Hg substituting for In in BaInCrF6 (P3m1) (1 in 6) was studied in B3PW91 (remark: doubtful: the cells may be in different spin or electronic states, so their differences needn't come from the stated change), where its net spin magnetic moment per cell equals 19 Bohr magnetons. Within r²SCAN+rVV10, the point defect S_Cl (site 3 of 3) in ReCl3 (rhenium trichloride) (#166) (1 out of 18) is found to have a net spin magnetic moment per cell of 1 Bohr magnetons and a largest atomic spin magnetic moment of 0.351 Bohr magnetons. The neutral point defect v_In (next to 4 P) in In3Ga4P3As4 (#160) (calculated in a cell of 42 atoms) was studied in r²SCAN+D3(BJ) (remark: doubtful: the moment doesn't fit the electron count, so bands are partly filled on this k-mesh), where its net spin magnetic moment per cell equals 2.111 Bohr magnetons and its largest atomic spin magnetic moment equals 0.447 Bohr magnetons. The point defect P_S (next to 2 In and 1 Sc) in ScInS3 (#9) (1 out of 18) was studied in DFT-LDA, where its net spin magnetic moment per cell equals 0.990 Bohr magnetons and its largest atomic spin magnetic moment equals 0.636 Bohr magnetons. The point defect Se_Nb in ilmenite lithium niobate (1 out of 8) was studied in DFT (r2SCAN), where its net spin magnetic moment per cell equals 1 Bohr magnetons and its largest atomic spin magnetic moment equals 0.149 Bohr magnetons. Within LAK, the neutral point defect v_As (site 3 of 3) in GaAl5PAs5 (#146) (calculated in a cell of 24 atoms) is found to have a net spin magnetic moment per cell of 1 Bohr magnetons and a largest atomic spin magnetic moment of 0.201 Bohr magnetons. Within AK13, the point defect I_Se in AgAlSnSe4 (#82) (1 out of 20) is found to have a net spin magnetic moment per cell of 1 Bohr magnetons and a largest atomic spin magnetic moment of 0.275 Bohr magnetons. A neutral Pb-on-Ga antisite (site 1 of 2) in Ga2PbBr6 (R3) (36-atom cell) was studied in DFT-LDA, where its net spin magnetic moment per cell equals 1 Bohr magnetons and its largest atomic spin magnetic moment equals 0.442 Bohr magnetons. Within DFT (PBEsol), the point defect Sb_Te (site 4 of 4) in Cd3Zn5S4Te4 (#156) (1 out of 12) (remark: doubtful: the moment doesn't fit the electron count, so bands are partly filled on this k-mesh) is found to have a net spin magnetic moment per cell of 0.778 Bohr magnetons and a largest atomic spin magnetic moment of 0.105 Bohr magnetons. Within BLYP, the point defect Bi_Ca in CaLa2Se4 (#10) (1 out of 4) (remark: doubtful) is found to have a net spin magnetic moment per cell of 0.001 Bohr magnetons and a largest atomic spin magnetic moment of 0.000 Bohr magnetons. Within DFT (r2SCAN), the point defect Ag_Si (site 1 of 3) in open-framework silicon (Si24) (2.78% Ag doping) (remark: doubtful) is found to have a net spin magnetic moment per cell of 1 Bohr magnetons. Within DFT (r2SCAN), the point defect Mn_Bi in Bi2O2Te (bismuth oxytelluride) (#139) (1 out of 10) is found to have a net spin magnetic moment per cell of 4 Bohr magnetons and a largest atomic spin magnetic moment of 3.364 Bohr magnetons. Within DFT (PBEsol), the point defect Br_Cl (2-fold site) in H8CdCuO4Cl4 (#2) (1 out of 12) (remark: doubtful) is found to have a net spin magnetic moment per cell of 3 Bohr magnetons. Within r²SCAN+rVV10, I substituting for Te in Ag2ZnSnS3Te (P1) (1 in 5) (remark: doubtful: the moment doesn't fit the electron count, so bands are partly filled on this k-mesh) is found to have a net spin magnetic moment per cell of 0.750 Bohr magnetons and a largest atomic spin magnetic moment of 0.140 Bohr magnetons. Within hybrid DFT (HSE06), the point defect Fe_Pd (site 2 of 3) in PdSe (palladium(II) selenide) (#84) (1 out of 16) is found to have a net spin magnetic moment per cell of 2.007 Bohr magnetons and a largest atomic spin magnetic moment of 2.183 Bohr magnetons. Within hybrid DFT (HSE06), the point defect Pr_La in La3BiO6 (#148) (1 out of 12) is found to have a net spin magnetic moment per cell of 2 Bohr magnetons and a largest atomic spin magnetic moment of 1.892 Bohr magnetons.